crystal & symmetry & case & functional & remark & result \\
\hline
product complex of the gas-phase silylation Ta((CH3)3CN)(N(CH3)2)3 + SiH2Cl2 → Ta((CH3)3CN)(N(CH3)2)2(SiHCl2) + HN(CH3)2 & - & total electron spin 0 & ωB97X-D3(BJ) & - & H-N distance (bond that the reaction forms) 1.02 Å; H-N Mayer bond order (bond that the reaction forms) 0.93 \\
O vacancy near the interface of SiO2 on the polar faces of GaN & - & 3.0 Å into the amorphous SiO2 from interface 1, the Ga face, (0001), of GaN against SiO2, total charge 0, reaction: Si-Si + H2O → Si-OH + H-Si & RPBE + transition-state theory with a kT/h prefactor & one path at one site in one model; may include a change elsewhere in the stack; not checked against measurements & log10 of the zero-point-corrected forward rate per second (at 125 °C) 2.5; log10 of the zero-point-corrected forward rate per second (at 400 °C) 7.0; log10 of the zero-point-corrected reverse rate per second (at 125 °C) -9.1; log10 of the zero-point-corrected reverse rate per second (at 400 °C) 0.1 \\
a shorted capacitor of polar (Pca21) Hf0.5Zr0.5O2 (001) between Si-ended CoSi2(001) electrodes & - & 8 cation planes thick, ordered alloy, fluorite-type CoSi2 strained to fit the film, abrupt single-domain model, polarization counted from cubic fluorite, with 1/2 O removed for each outermost cation at its top interface, polarized away from the top interface & PBEsol with a finer k-mesh on r2SCAN+rVV10 geometries & not checked against measurements; the electrode is strained by up to 5.1%; includes any change in the interface's reconstruction & energy change from the stoichiometric interface (relative to O2 at 0 K, uncorrected) 4.21 eV per O removed \\
bare monoclinic ZrO2(001) substrate & - & ordered monolayer of the alcohol C8H18O (R-OH → RO* + H*, R = octyl, H* on a surface anion), grafting density 3.73 molecules/nm², 1 per simulation cell & rev-vdW-DF2 & this kind of calculation missed its lab check; such changes were mostly too negative; the surface may rebuild to a lower form & change in work function on coating (the step in the vacuum level, with no band bending) -1.17 eV \\
α-GaN & - & F_N–F_N center, charge +1, spin 1/2, about C1 symmetry, nucleus: N with 4 Ga at 1.94 to 1.95 Å, 1.95 Å from the atom with the most spin & PBEsol on HSE06 geometries & this charge is never the stable one; the sign means little, as η is near 1 & quadrupole coupling eQVzz/h of ¹⁴N 0.26 MHz \\
Pd in place of one Si atom 0.6 Å below the Co/Si-terminated CoSi(100) surface & - & - & rev-vdW-DF2 & this method missed its lab check on pure metals & segregation energy (from the like site 4.4 Å deep, negative if this site is favored) -0.49 eV \\
amorphous SiO2 (4.1 OH/nm²) & - & etch step (*O)2Si(OH)2 + HF(g) + HF(g) → (*O)SiF(OH)2 + *OH + HF(g) (HF breaking the Si-O back bond, with a second HF as the proton's relay), Si site with initial Si–O bond lengths of 1.60, 1.63, 1.64 and 1.64 Å, cell area 1.45 nm² & transition-state theory on rev-vdW-DF2//r2SCAN+rVV10 & r2SCAN+rVV10 missed its lab check on barriers; a higher saddle may lie on the way; one patch of a glass that a learned potential made; one site of one small amorphous model; the surface is metastable, as it has a lower form & log10 of the rate constant of crossing the barrier in s⁻¹ (from the adsorbed state, 25 °C) -9.5; log10 of the rate constant of crossing the barrier in s⁻¹ (from the adsorbed state, 250 °C) -0.6; log10 of the rate constant of crossing the barrier in s⁻¹ (from the adsorbed state, 600 °C) 4.1 \\
hexagonal La2O3 & P-3m1 & Ge on La's site, net spin 1 μB at charge -2 and 0 μB at charge -3 & DFT (r2SCAN) & one charge is never the lowest (negative U); it has rearranged away from the named sites & mass-weighted displacement ΔQ between the charge states (-2/-3) 3.64 amu^½ Å; largest displacement of an atom between the charge states (-2/-3) 0.21 Å \\
amorphous oxide of In and Ga in the atomic ratio 2:1 & - & In atom (bonded to 6 O; 3.47 Å from the defect) at an O vacancy holding two H (charge +2; as one H on metal and a hydroxyl; the missing O was bonded to 1 In and 2 Ga; nearest metals Ga at 1.8 Å, Ga at 2.0 Å, In at 2.6 Å, In at 3.3 Å and In at 3.3 Å) & LAK on r2SCAN geometries & such values missed their lab check, which had only other elements; a learned potential made the glass; includes a lasting rearrangement of the glass & quadrupole coupling C_Q of ¹¹⁵In 265 MHz \\
c-SrTiO3:Si (Pm-3m) with Si_Ti on 12.5% of Ti sites, 2.1×10²¹ cm⁻³ & - & periodic charge-neutral doping, pristine r2SCAN lattice constants, SOC not included & DFT (r2SCAN) & not checked against measurements & band velocity relative to the undoped band's (corrected for the array's band folding, conduction band, at the level that one electron per dopant would reach) 0.93; spectral weight kept by the unfolded band (conduction band, at the level that one electron per dopant would reach) 90 %; share of the band on Si (conduction band, at the level that one electron per dopant would reach) 0.1 %; share of the band on the replaced atom before doping (conduction band, at the level that one electron per dopant would reach) 12 % \\
zinc-blende InP & F-43m & P_In–Be_In center, charge 0, Cs symmetry, atom: the defect's P, with 4 P as neighbours & DFT (r2SCAN) & further local modes may be missing & on-site force constant (stiffest axis, with all other atoms held) 9.91 eV/Å²; on-site force constant (middle axis, with all other atoms held) 9.22 eV/Å²; on-site force constant (softest axis, with all other atoms held) 6.27 eV/Å² \\
wurtzite AlN & P63mc & Ru on Al's site, charge +2, spin 1/2, about Cs symmetry, nucleus: N with 1 Ru at 1.89 Å and 3 Al at 1.95 to 1.97 Å, 1.89 Å from the atom with the most spin, mean of 2 alike & r2SCAN on HSE06 geometries & - & quadrupole coupling eQVzz/h of ¹⁴N 2.32 MHz; net spin on the atom (in its Voronoi cell) 0.043 electrons \\
an extra Ru atom in amorphous La2Hf2O7 & - & Fermi level at mid-gap & DFT (r2SCAN) & not checked against measurements; a learned potential made the glass & most stable charge state 1 e \\
bare C54-TiSi2(001) & - & N atom (bonded to 2 C and Sn; one of 2 alike) of intact adsorbed Sn(NMe2)4, coverage 0.64 per nm² & PBEsol ΔSCF on r2SCAN+rVV10 geometries & its lab check passed, but had no case like this; the thin slab distorts; the surface is metastable, as it has a lower form; partly dissociated, with a bond stretched by over 18%; at best metastable, as a reacted form is lower & core-level N 1s binding energy (from the Fermi level, calibrated to one measured line) 397.97 eV \\
Br-substituted R3m InGaZnO4 (O-site fraction 1.56%, dopant density 7.7×10²⁰ cm⁻³) & - & Ga/Zn layer-ordered crystal, charge-neutral dopants repeated periodically, Ga_1Zn_3-coordinated site, cell at the pristine-host r2SCAN lattice, spin-orbit omitted & LAK on r2SCAN geometries & not checked against measurements & dopant scattering potential for electrons (rms matrix element times cell volume, between states 0.60 Å⁻¹ apart and 1.09 eV from the band edge) 5 eV Å³ \\
the gas-phase dissociative ionization e⁻ + CoCp(vtms) → Co(vtms)⁺ (rearranged) + Cp + 2 e⁻ & - & vtms: vinyltrimethylsilane & r2SCAN-D4//ωB97X-D3(BJ) & not checked against measurements & thermochemical threshold energy at 0 K 9.69 eV \\
β-ZrF4(100) slab & - & reaction Zr* + 4 F* + 4 CH3COOH(g) → Zr vacancy + Zr(CH3COO)4(g) + 4 HF(g) at a top Zr atom (originally bonded to 6 F), 1.54 nm² surface cell & HSE06-D3(BJ)//r2SCAN+rVV10 & r2SCAN+rVV10 missed its lab check on which materials etch & overall reaction energy per atom removed 3.60 eV \\
bare rutile-phase TiO2 (110) substrate & - & C atom (in C2H5Zn; bonded to 3 H and C) of the adsorbed product of the step ZnEt2 → ZnEt* + Et*, coverage = 0.87/nm2 & r2SCAN ΔSCF on r2SCAN+rVV10 geometries & its lab check passed, but had no case like this; the product may have lower forms & core-level C 1s binding energy (from the vacuum level of the adsorbate-free surface, calibrated to one measured line) 290.11 eV \\
Ru(0001), with a full layer of H in fcc hollows & - & Si atom (bonded to 2 F and H, and to 3 Ru of the surface) of intact adsorbed SiF2, coverage 0.99 per nm² & r2SCAN on r2SCAN+rVV10 geometries & a bond of the surface opens & Bader charge of Si (ground state) 2.33 e; Bader charge of Si (with the core hole, counting its charge) 1.70 e; adsorbate's gain of Bader electrons with the core hole (which overstates the charge transfer) 1.22 \\
one adsorbed Zn atom on an Ir(111) substrate & - & adsorption only, no surface reaction & DFT-PBEsol & the same calculation in r2SCAN+rVV10 missed its lab check & binding energy against the free atom (positive if bound) 1.94 eV \\
surface reaction BH3(ads) → BH2(ads) + H(ads) on Cp-covered Mo(110) (2.3 Cp nm⁻²) & - & surface cell area 1.75 nm² & harmonic transition-state theory on rev-vdW-DF2 & this method missed its lab check on clean surfaces' barriers; the barrier may be too high, as the path starts above the reactants' lowest state; any barrier to entering the layer is left out & log10 of the reaction probability per collision from the gas (300 °C, if the layer doesn't block it) 0.0 \\
Sn on Ga's site with added H near the interface of amorphous SiO2 on β-Ga2O3(-201) & - & depth 2.6 Å in β-Ga2O3 (from interface 1) & hybrid DFT (HSE06) & one site in one model & net spin moment (charge state +2) 0.00 μB \\
Mo/Si-terminated tetragonal MoSi2(110) with one Si atom 4.5 Å below the surface replaced by Ta & - & - & rev-vdW-DF2 & - & height of Ta above the clean surface's top atoms -4.45 Å; displacement of Ta from the lattice site 0.10 Å; distance from Ta to the nearest Mo 2.63 Å; distance from Ta to the nearest Si 2.65 Å; Bader charge of Ta 0.88 e; largest displacement of a host atom 0.13 Å \\
a shorted capacitor of polar (Pca21) Hf0.5Zr0.5O2 (001) between Ti-ended TiN(111) electrodes & - & 8 cation planes thick, ordered alloy, rock-salt TiN strained to fit the film, single domain, polarization counted from cubic fluorite, with Ge in place of all the outermost cations at its top interface, polarized away from the top interface & LDA on r2SCAN+rVV10 geometries & not checked against measurements; an interface reacted; the film became distorted at an interface; the reference film became distorted at an interface & shift of the top interface's electron barrier from the stoichiometric interface's 1.36 eV \\